First-principles data

At the PBEsol level, double perovskite La2ZnPtO6 shows a Hill-averaged shear modulus G_H of 49.32 GPa, a modulus of elasticity (Hill average) of 134.6 GPa, a Voigt-Reuss-Hill Poisson ratio ν_VRH of 0.365, an isotropic aggregate V_P of 5.236 km/s and an isotropic aggregate V_S of 2.416 km/s.

At the EAM (force field) level, Ni3Pd [Imm2] shows a Hill-averaged shear modulus G_H of 55.68 GPa, a modulus of elasticity (Hill average) of 148.1 GPa, a Voigt-Reuss-Hill Poisson ratio ν_VRH of 0.330, an isotropic aggregate V_P of 4.762 km/s, an isotropic aggregate V_S of 2.400 km/s and a Debye temperature from elastic constants of 348.7 K.

At the PET-MAD-S 1.6 (machine-learned potential) level, CuAgCdPbSe2Te2 [P1] shows a Hill-averaged shear modulus G_H of 12.62 GPa, a modulus of elasticity (Hill average) of 34.58 GPa, a Voigt-Reuss-Hill Poisson ratio ν_VRH of 0.370, an isotropic aggregate V_P of 3.123 km/s, an isotropic aggregate V_S of 1.418 km/s and a Debye temperature from elastic constants of 153.3 K.

At the MACE-MPA-0 (machine-learned potential) level, Lu2AlNbO7 [Cm] shows a Hill-averaged shear modulus G_H of 48.00 GPa, a modulus of elasticity (Hill average) of 127.0 GPa, a Voigt-Reuss-Hill Poisson ratio ν_VRH of 0.323, an isotropic aggregate V_P of 5.485 km/s, an isotropic aggregate V_S of 2.805 km/s and a Debye temperature from elastic constants of 384.6 K.

At the MACE-MPA-0 (machine-learned potential) level, Co3Ag2Cu2 [Cm] shows a Hill-averaged shear modulus G_H of 39.60 GPa, a modulus of elasticity (Hill average) of 107.6 GPa, a Voigt-Reuss-Hill Poisson ratio ν_VRH of 0.358, an isotropic aggregate V_P of 4.427 km/s, an isotropic aggregate V_S of 2.079 km/s and a Debye temperature from elastic constants of 292.9 K.

At the PET-MAD-S 1.6 (machine-learned potential) level, Ga5AlN3As3 [Cm] shows a Hill-averaged shear modulus G_H of 57.48 GPa, a modulus of elasticity (Hill average) of 146.2 GPa, a Voigt-Reuss-Hill Poisson ratio ν_VRH of 0.272, a Vickers hardness (empirical model) of 8.679 GPa, an isotropic aggregate V_P of 5.787 km/s and an isotropic aggregate V_S of 3.240 km/s.

According to SevenNet-0 (machine-learned potential), Li2SnGeO4 [Cm] has a Hill-averaged shear modulus G_H of 28.24 GPa, a modulus of elasticity (Hill average) of 71.00 GPa, a Voigt-Reuss-Hill Poisson ratio ν_VRH of 0.257, an isotropic aggregate V_P of 4.435 km/s, an isotropic aggregate V_S of 2.535 km/s and a Debye temperature from elastic constants of 359.3 K.

At the MACE-MPA-0 (machine-learned potential) level, Ti3SbO2 [P-3m1] shows a Hill-averaged shear modulus G_H of 22.13 GPa, a modulus of elasticity (Hill average) of 63.79 GPa, a c11 of 241.6 GPa, a c12 of 155.8 GPa, a c13 of 150.5 GPa and a c33 of 236.6 GPa.

At the PET-OMat-S (machine-learned potential) level, Sr2CoCuP2 [P-6m2] shows a Hill-averaged shear modulus G_H of 42.66 GPa, a modulus of elasticity (Hill average) of 105.3 GPa, a c11 of 138.9 GPa, a c12 of 43.40 GPa, a c13 of 32.53 GPa and a c33 of 106.0 GPa.

At the PET-OMat-S (machine-learned potential) level, Fe9Al2Si [P-3m1] shows a Hill-averaged shear modulus G_H of 50.76 GPa, a modulus of elasticity (Hill average) of 135.8 GPa, a c11 of 260.4 GPa, a c12 of 96.69 GPa, a c13 of 62.67 GPa and a c33 of 293.7 GPa.

According to PBEsol, GdCuO2 [R-3m] has a Hill-averaged shear modulus G_H of 30.88 GPa, a modulus of elasticity (Hill average) of 85.48 GPa, a c11 of 179.2 GPa, a c12 of 69.54 GPa, a c13 of 93.53 GPa and a c33 of 264.6 GPa.

At the MACE-MPA-0 (machine-learned potential) level, Y5SiSe4 [I4/m] shows a Hill-averaged shear modulus G_H of 42.91 GPa, a modulus of elasticity (Hill average) of 107.0 GPa, a c11 of 142.5 GPa, a c12 of 37.27 GPa, a c13 of 21.36 GPa and a c33 of 192.1 GPa.

At the PET-OMAD-S (machine-learned potential) level, Hg3ZnSe2Te2 [Pmm2] shows a Hill-averaged shear modulus G_H of 14.24 GPa, a modulus of elasticity (Hill average) of 38.80 GPa, a Voigt-Reuss-Hill Poisson ratio ν_VRH of 0.362, an isotropic aggregate V_P of 2.963 km/s, an isotropic aggregate V_S of 1.378 km/s and a Debye temperature from elastic constants of 148.9 K.

According to MACE-MPA-0 (machine-learned potential), FeRhCu [P4/nmm] has a Hill-averaged shear modulus G_H of 62.74 GPa, a modulus of elasticity (Hill average) of 165.1 GPa, a c11 of 259.9 GPa, a c12 of 74.73 GPa, a c13 of 124.8 GPa and a c33 of 180.7 GPa.

According to SevenNet-l3i5 (machine-learned potential), NdIrInGa4 [P4/mmm] has a Hill-averaged shear modulus G_H of 28.15 GPa, a modulus of elasticity (Hill average) of 76.42 GPa, a c11 of 142.1 GPa, a c12 of 52.35 GPa, a c13 of 71.08 GPa and a c33 of 129.3 GPa.

According to PET-OMat-S (machine-learned potential), Ag5Ni3 [Amm2] has a Hill-averaged shear modulus G_H of 34.31 GPa, a modulus of elasticity (Hill average) of 93.35 GPa, a Voigt-Reuss-Hill Poisson ratio ν_VRH of 0.360, an isotropic aggregate V_P of 3.996 km/s, an isotropic aggregate V_S of 1.866 km/s and a Debye temperature from elastic constants of 253.2 K.

According to PET-OMat-S (machine-learned potential), IrNi4CuAl4 [Cm] has a Hill-averaged shear modulus G_H of 55.48 GPa, a modulus of elasticity (Hill average) of 150.1 GPa, a Voigt-Reuss-Hill Poisson ratio ν_VRH of 0.353, an isotropic aggregate V_P of 5.496 km/s, an isotropic aggregate V_S of 2.622 km/s and a Debye temperature from elastic constants of 380.2 K.

According to PET-OMat-S (machine-learned potential), ScMnFe2C [P4/mmm] has a Hill-averaged shear modulus G_H of 72.77 GPa, a modulus of elasticity (Hill average) of 191.5 GPa, a c11 of 297.9 GPa, a c12 of 116.0 GPa, a c13 of 102.6 GPa and a c33 of 322.9 GPa.

At the SevenNet-0 (machine-learned potential) level, Zr6GaP2 [P-62m] shows a Hill-averaged shear modulus G_H of 38.37 GPa, a modulus of elasticity (Hill average) of 105.0 GPa, a c11 of 183.8 GPa, a c12 of 119.7 GPa, a c13 of 104.9 GPa and a c33 of 170.4 GPa.

At the PET-OMat-S (machine-learned potential) level, Mn4CuC2As [P-6m2] shows a Hill-averaged shear modulus G_H of 51.57 GPa, a modulus of elasticity (Hill average) of 139.7 GPa, a c11 of 247.0 GPa, a c12 of 123.0 GPa, a c13 of 126.0 GPa and a c33 of 201.6 GPa.

According to rVV10, SiP [R3m] has a Hill-averaged shear modulus G_H of 28.94 GPa, a modulus of elasticity (Hill average) of 70.81 GPa, a c11 of 169.4 GPa, a c12 of 33.93 GPa and a c13 of 11.40 GPa.

At the PET-OMAD-S (machine-learned potential) level, TiNbSi2As2 [P4mm] shows a Hill-averaged shear modulus G_H of 91.99 GPa, a modulus of elasticity (Hill average) of 225.7 GPa, a c11 of 237.8 GPa, a c12 of 97.01 GPa, a c13 of 77.95 GPa and a c33 of 257.5 GPa.

According to LDA, delafossite AgInO2 [R-3m] has a Hill-averaged shear modulus G_H of 28.68 GPa, a modulus of elasticity (Hill average) of 80.39 GPa, a c11 of 183.4 GPa, a c12 of 80.40 GPa and a c13 of 101.9 GPa.

At the SevenNet-l3i5 (machine-learned potential) level, NbW2AlC2 [P63/mmc] shows a Hill-averaged shear modulus G_H of 75.14 GPa, a modulus of elasticity (Hill average) of 203.8 GPa, a c11 of 321.8 GPa, a c12 of 176.9 GPa, a c13 of 203.3 GPa and a c33 of 318.6 GPa.